Calculated properties

KICl2 (R-3m), Te substituting for I, 1 in 7 | r²SCAN+D3(BJ)-ATM | total spin magnetic moment of the cell: 1 μ_B | maximum spin magnetic moment on a single atom: 0.462 μ_B
LaCu$_{4}$P$_{3}$ (P4/mmm), As$_\text{P}$ center (4-fold site), substituted fraction x = 1/12 | r²SCAN+D4 | DOS within ~0.4 eV of E$_{F}$: 0.338 states/eV per atom
Sc4O (Pm-3m), neutral O interstitial, 35-atom cell, O-rich | MACE-MPA-0 (machine-learned potential) | formation enthalpy: -6.22 eV
Al$_{3}$As$_{2}$Sb (P6$_{3}$mc) | PBEsol | calculated largest E$_{g}$ near the Fermi energy: 0.679 eV | calculated ε(lowest unoccupied) − ε(highest occupied): 0.679 eV
TiSbSe$_{4}$ (C2/m) | r²SCAN+D3(BJ) | unit-cell edge length a: 13.76 angstrom | b: 3.690 angstrom | length of lattice vector c: 6.600 angstrom | mass density: 5.479 g/cc | average nearest-neighbor distance: 2.601 angstrom | conventional-cell β: 118.6 °
TiAl$_{3}$Co$_{2}$Cu$_{4}$ (Amm2) | MACE-MPA-0 (machine-learned potential) | K$_{0}$: 150 GPa
Rb2SiF6 (Fm-3m), (110) surface, 5.9 Å film | r²SCAN | electron affinity (EA): 0.79 eV
Ba$_{2}$LaNbO$_{6}$ (C2/m), S$_\text{O}$ center (5-fold site), substituted fraction x = 1/24 | r²SCAN+D3(BJ)-ATM (remark: doubtful: it includes the strain energy of another functional's geometry) | energy of substitution: 2.91 eV
MoNi$_{7}$ (Fm$\bar{3}$m), Mo$_\text{Ni}^{0}$ center (next to 12 Ni), 32-atom simulation cell | r²SCAN+rVV10 (remark: doubtful) | total spin magnetic moment of the cell: 7.161 μ_B
Cd$_{5}$Hg$_{7}$S$_{10}$Se$_{2}$ (Pm) | r²SCAN (remark: doubtful) | formation enthalpy: -0.44 eV per atom
W$_{3}$MoGe$_{2}$Si$_{6}$ (C2/m), V$_\text{Si}^{0}$ center (next to 3 Ge, 2 Si and 5 W), 36-atom host supercell, chemical potentials taken from the elemental phases | PBEsol | formation enthalpy: 2.40 eV
Ga$_{4}$Se$_{3}$S (Pmc2$_{1}$), nanosheet, 2 layers thick | HISS+SOC (remark: doubtful) | electron affinity (EA): 3.63 eV
hexagonal gallium telluride, Na$_\text{Te}$ center, substituted fraction x = 1/16 | MACE-MPA-0+D3(BJ) (machine-learned potential) | energy of substitution: 0.94 eV
RhPoBr, V$_\text{Br}^{0}$ center in a sheet, 36-atom simulation cell | PBEsol (remark: doubtful: the moment doesn't fit the electron count, so bands are partly filled on this k-mesh) | calculated largest E$_{g}$ near the Fermi energy: 0.590 eV | calculated ε(lowest unoccupied) − ε(highest occupied): 0.000 eV
FeCoPt$_{2}$ (I4/mmm) | PBEsol | formation enthalpy: -0.16 eV per atom
Ca$_{2}$BiAs (P4/mmm), Sn$_\text{Bi}$ center, substituted fraction x = 1/8 | HSE06 | energy of substitution: 0.41 eV
Zn$_{2}$Cr$_{3}$GaSe$_{8}$ (R$\bar{3}$m), V$_\text{Cr}^{0}$ center, 28-atom simulation cell | r²SCAN (remark: not the ground state) | average outward movement of the atoms coordinating the defect site: 0.046 angstrom | maximum host-atom displacement: 0.270 angstrom
Hf$_{3}$CuC (110) surface (Cmcm), t$_{film}$ = 9.5 Å | PET-OMAD-S (machine-learned potential) | surface energy per unit area: 2.24 J/m2
Cs2PtF4Cl2 (I4/mmm), (100) surface, 10.4 Å film | HSE06 | surface energy per unit area: 0.13 J/m2
Mn$_{4}$Ir$_{7}$Ge$_{6}$ (Im$\bar{3}$m) | r²SCAN (remark: not the ground state) | unit-cell edge length a: 8.037 angstrom
CrRu2Sn (R-3m), Ga substituting for Sn, 1 in 8 | PET-OMat-S (machine-learned potential) | energy of substitution: -0.39 eV
RhNbO$_{4}$ (010) surface (P2/c), t$_{film}$ = 17.1 Å | BEEF-vdW (remark: doubtful: it includes the strain energy of another functional's geometry) | surface energy per unit area: 1.33 J/m2
In$_{4}$NAs$_{2}$Sb (R3m), Sb$_\text{In}^{0}$ center (next to 1 As and 3 N), 32-atom simulation cell | PBEsol | DOS within ~0.4 eV of E$_{F}$: 0.165 states/eV per atom
Ni2Cu7 (P-31m), neutral Cu vacancy (next to 10 Cu and 2 Ni), 27-atom cell | LDA | DOS within ~0.4 eV of E$_{F}$: 0.608 states/eV per atom
RuAuZn$_{2}$ (P4/mmm), Au$_\text{Ru}^{0}$ center, 32-atom host supercell, chemical potentials taken from the elemental phases | r²SCAN | formation enthalpy: -0.11 eV
Sr$_{3}$Mg$_{2}$Au$_{3}$Sn (Amm2) | r²SCAN+D3(BJ)+SOC (remark: doubtful) | DOS within ~0.2 eV of E$_{F}$: 0.546 states/eV per atom
Cd2Sn2S3Te (P4mm) | r²SCAN | cell volume per atom: 24.9 A^3/atom
Au2C3Se3 (P-1) | PBEsol+D3(BJ) (remark: doubtful: it includes the strain energy of another functional's geometry) | formation enthalpy: 0.46 eV per atom
AuAg$_{2}$ (Fddd), Ga$_\text{Au}$ center, substituted fraction x = 1/8 | TM | DOS within ~0.4 eV of E$_{F}$: 0.279 states/eV per atom
titanium diselenide (P6$_{3}$/mmc), nanosheet, 3 layers thick | r²SCAN+D3(BJ) | DOS within ~0.2 eV of E$_{F}$: 0.333 states/eV per atom
MnFePt$_{2}$Ni$_{4}$ (C2/m), Al$_\text{Fe}$ center, substituted fraction x = 1/4 | r²SCAN | energy of substitution: -1.31 eV
HfPdCuIn (F-43m), (110) surface, 13.6 Å film | HSE06 | DOS within ~0.2 eV of E$_{F}$: 0.383 states/eV per atom